DFT results

Rh2Rb3Br9 [P6_3/mmc, hexagonal]
functional: r2SCAN+rVV10
1D u_rms(Rb) at 298 K: 0.182 Å
1D u_rms(Rh) at 298 K: 0.125 Å
1D u_rms(Br) at 298 K: 0.159 Å

ordered Ba0.5Ca0.5CO3 [P2_1/m, monoclinic]
functional: r²SCAN
1D u_rms(Ba) at 298 K: 0.099 Å
1D u_rms(Ca) at 298 K: 0.088 Å
1D u_rms(C) at 298 K: 0.094 Å
1D u_rms(O) at 298 K: 0.121 Å